GGA-PBE gives TaWMo₂P₄ (Pmm2) ((001) in-plane biaxial strain of -1.6%) an average volume per atom of 15 Å³ per atom. HSE06@PBE predicts that H₂NbBiO₆ (R-3) has a computed minimum direct band gap of 2.765 eV. GGA-PBE gives TiNbC₂ (P4/mmm) a lattice constant a of 3.127 Å, a lattice constant c of 4.399 Å, a theoretical density of 6.360 g cm⁻³ and a mean nearest-neighbour distance of 2.200 Å. PET-MAD-S 1.6 (machine-learned potential) predicts that ZrTiTaN3 (P-3m1) (P-3m1 order with 33% unlike pairs) has an average volume per atom of 11 Å³ per atom. MACE-MPA-0 (machine-learned potential) gives EuZn₂PAs (P3m1) a C44 of 28.31 GPa, a ν_VRH of 0.278, a longitudinal sound speed in the polycrystalline material of 4.138 km s⁻¹, a transverse acoustic velocity v_T in polycrystalline form of 2.294 km s⁻¹ and a θ_D from elastic constants of 276.0 K. GGA-PBEsol gives calcite-type ZnCO₃ a min. optical phonon freq. at Γ (imag. as negative) of 150.5 cm-1. GGA-PBE gives Cu₂PbGeSe₄ (I-4) ((001) in-plane biaxial strain of -3%) (remark: doubtful: the gap is so narrow that the bands may be crossed or inverted) a computed energy band gap of 0.1 eV. PET-OMat-S (machine-learned potential) gives Al3BN4 (P-43m) (+1.2% biaxial strain in the (001) plane) an average volume per atom of 10 Å³ per atom.